KPO3NH3 [P2_1/c], T = 300 K
functional: DFT-r2SCAN
phonon thermal conductivity (κ_ph): 1.8 W/m-K
isotopically pure lattice thermal conductivity: 1.8 W/m-K
lattice thermal conductivity of a polycrystal with 100 nm grains: 1.6 W/m-K
anharmonic phonon line width in % of frequency (heat-capacity-weighted average): 2.7

RhPd4Pt4 [I4/mmm]
functional: r2SCAN+SOC
Rh orbital magnetic moment (spin quantization axis along c): 0.081 Bohr magnetons
Pd orbital magnetic moment (spin quantization axis along c): 0.012 Bohr magnetons
Pt orbital magnetic moment (spin quantization axis along c): 0.150 Bohr magnetons
orbital contribution to the Rh magnetic moment with spins oriented along the a axis: -0.001 Bohr magnetons
orbital contribution to the Pd magnetic moment with spins oriented along the a axis: 0.017 Bohr magnetons
orbital contribution to the Pt magnetic moment with spins oriented along the a axis: 0.153 Bohr magnetons

Ca6CoC2N7 [P2_12_12], T = 300 K
functional: DFT-r2SCAN
median velocity of phonons carrying heat along the best-conducting direction: 2.1 km s⁻¹

quartz-type GeO2, (P_Ge–Y_Ge) defect complex
functional: DFT-HSE06
remark: shallow levels aren't counted
minimum stable charge: 0 e

KF5 [P-1]
functional: DFT-r2SCAN
electric field gradient V_zz at K: -2.00 ×10²¹ V/m²
K quadrupolar asymmetry parameter η_Q: 0.53
K quadrupolar coupling constant C_Q (absolute value): 2.91 MHz
highest K NQR frequency: 1.53 MHz

FeMnLaC2 [I-4m2]
functional: r2SCAN+SOC
La orbital magnetic moment (spin quantization axis along c): -0.009 Bohr magnetons
Mn orbital magnetic moment (spin quantization axis along c): 0.019 Bohr magnetons
Fe orbital magnetic moment (spin quantization axis along c): 0.028 Bohr magnetons
orbital contribution to the La magnetic moment with spins oriented along the a axis: -0.011 Bohr magnetons
orbital contribution to the Mn magnetic moment with spins oriented along the a axis: 0.025 Bohr magnetons

MoPaCr2O8 [C2]
functional: r2SCAN+U
size of the spin moment per chromium atom with spin-orbit interaction included: 2.39 Bohr magnetons
size of the spin moment per molybdenum atom with spin-orbit interaction included: 0.69 Bohr magnetons
net spin magnetisation including spin-orbit coupling: 6.99 μB per formula unit

amorphous Sc0.9Al0.1O1.5 on GaAs
functional: DFT-r2SCAN
remark: a learned potential made the glass; this method failed its lab check
mass density of the insulator: 3.614 g/cc
electronic contribution to the insulator's dielectric constant: 4.056

Cr2MnAuN [Pmm2]
functional: DFT-r2SCAN
Au quadrupolar coupling constant C_Q (absolute value): 70.6 MHz
highest Au NQR frequency: 40.6 MHz

a-Ga10Te55S35 (at.%)
functional: DFT-r2SCAN
static dielectric constant ε_0: 18.685

HfBaSi3O9 [P-6c2], Nb_Hf defect, growth conditions most conducive to defect formation
functional: r2SCAN with HSE06 band edges
formation energy (charge +1, Fermi level at VBM): -3.93 eV
formation energy (charge 0, Fermi level at VBM): 0.39 eV
formation energy (charge -1, Fermi level at VBM): 5.86 eV

VTe2 [C2/m]
functional: r2SCAN+SOC
anisotropy constant K: 0.80 MJ/m³
MCA energy: 0.39 meV per magnetic atom

MnMg2Se3 [Imm2]
functional: r2SCAN+rVV10
Mg root mean square displacement (1D RMSD) at 0 K: 0.061 angstrom
Mn root mean square displacement (1D RMSD) at 0 K: 0.052 angstrom
Se root mean square displacement (1D RMSD) at 0 K: 0.047 angstrom

LiGaCr4S8 [F-43m]
functional: r2SCAN+SOC
Cr orbital magnetic moment (spin quantization axis along c): -0.016 Bohr magnetons
orbital contribution to the Cr magnetic moment with spins oriented along the a axis: -0.016 Bohr magnetons

GdO4N [Aem2]
functional: r2SCAN+SOC
Gd orbital magnetic moment (spin quantization axis along c): 0.015 Bohr magnetons
orbital moment μ_L of Gd for b-axis magnetisation: 0.015 Bohr magnetons

Bi4Au2Ba3 [C2/m], Mössbauer signal from 197Au nuclei
functional: r2SCAN+rVV10
quadrupole splitting (QS) at the Au site: 2.81 mm/s
electric field gradient V_zz at Au: 25.2 ×10²¹ V/m²
Au quadrupolar asymmetry parameter η_Q: 0.58